Simulation summary

Crystal & Space group & System & Functional & Result \\
\hline
MgZrN2 & I41/amd & (101) surface, ending in MgN over ZrN, from the bulk band edges & hybrid DFT (HSE06) & EA 3.1 eV \\
ZrSnTe & P4/nmm & - & DFT (r2SCAN) & average volume per atom 25 Å3/atom \\
Cr$_{2}$GaRbO$_{8}$ & C2/m, No. 12 & V$_\text{Rb}$ center & r2SCAN with HSE06 band edges & number of unpaired electrons per defect of charge +2 1; number of unpaired electrons per defect of charge +1 0.00; number of unpaired electrons per defect of charge 0 1; number of unpaired electrons per defect of charge -1 0.00 \\
Rh$_{3}$W(0001) surface & P6$_{3}$/mmc, No. 194 & Rh3W-terminated, with Rh3W beneath & DFT (r2SCAN) & workfunction 5.3 eV \\